{"formula": "CH3NC(C)O(ads) → CH3NCO(ads) + C(ads) on Ru(10-11)", "xc": "RPBE//rev-vdW-DF2", "activation barrier from the adsorbed reactant [eV]": 0.66}